ZnRh4Mg2Si in P4/mmm by WC => D(E) averaged from about 0.2 eV below to about 0.2 eV above EF 0.310 states/eV per atom
Co2PdSn4 in R-3m by r²SCAN => mass per unit volume 8.825 g/cm3, mean nearest-neighbour distance 2.605 Å, lattice parameter a 4.081 Å, unit cell dimension c 27.36 Å, average distance from the Pd site to its 8 nearest neighbors 2.742 Å
GeSi5C6 in R3 by PET-OMAD-S (machine-learned potential) => volume per atom 10.6 Å³ per atom
AuPd2RhMg4 in R-3m, -2% [0001] uniaxial strain by PET-MAD-S 1.6 (machine-learned potential) => min. optical phonon freq. at Γ (imag. as negative) 74.95 cm-1
SnNaAs in P3m1 by r²SCAN => lattice parameter a 4.014 Å, unit cell dimension c 5.917 Å, mass per unit volume 4.356 g/cm3, mean nearest-neighbour distance 2.804 Å
AgTi4 in I4/mmm by r²SCAN+rVV10 => volume per atom 17.0 Å³ per atom
monoclinic barium carbonate by GGA-PBEsol => Voigt–Reuss–Hill shear modulus 21.65 GPa, E_VRH 57.10 GPa, Poisson's ratio (Voigt–Reuss–Hill average) 0.319, longitudinal sound speed in the polycrystalline material 4.364 km/s, polycrystalline shear wave velocity 2.251 km/s
La2Mg3Sr in P4/mmm by sX-LDA => calculated energy gap 0.00 eV
BiSbSe3 in Pmn21 by HSE06+D3(BJ) => energy relative to the composition-weighted average of Sb2Se3 and Bi2Se3 in their Pnma forms 7.160 meV/atom
SnGaTlHgBr4 in Cm by r²SCAN => electron band mass 0.37 m₀
L12 AgCu3 in Pm-3m by HSE (remark: doubtful) => average vF 10.88 10⁵ m/s
Bi2Sr2O2S3 in C2/m by MACE-MPA-0+D3(BJ) (machine-learned potential) => compression modulus 48 GPa